Computed values

r²SCAN run on hexagonal intermetallic CsIr2Al9 [P6/mmm] finished: total magnetic moment per atom = 0.0 Bohr magnetons per atom
r²SCAN run on rhombohedral magnesium molybdenum nitride (MgMoN2) [R-3m] finished: total magnetic moment per atom = 0.0 Bohr magnetons per atom